Cs2PoF6 [P-3m1] by DFT-r2SCAN → average volume per atom 21 Å³/atom
BaNiAsH [P4/nmm] by r2SCAN, from the Fermi surface → average plasma frequency 3.59 eV
molybdenum diselenide [P6_3/mmc] by HSE06+D3 → computed band-gap energy 1.2 eV [observed: band gap 1.1 eV (2H, bulk, indirect)]
CdZr(BO3)2 [R-3] by DD-r2SCANH with spin-orbit coupling → computed band-gap energy 7.2 eV